crystal & case & functional & remark & In 3d core-level binding energy shift relative to the In average in the defect-free film [eV] \\
\hline
amorphous InGaZnO4 & In atom (with a share of the trapped electrons; neighbours O at 2.10, 2.14 and 2.15 Å; nearest metal In at 2.87 Å; 3.4 Å from the defect) at interstitial H (charge -1; as a hydroxyl; nearest metals Ga at 2.4 Å, Ga at 2.4 Å, Zn at 2.6 Å, Zn at 3.1 Å and Zn at 3.1 Å) & HSE06 ΔSCF on r2SCAN geometries & not checked against measurements; a learned potential made the glass; metals trap two of the electrons, and in HSE06 such forms are almost never as stable as charge +1; includes a lasting rearrangement of the glass; without the cell's charged background, about 0.2 eV higher per unit of positive charge & -0.45 \\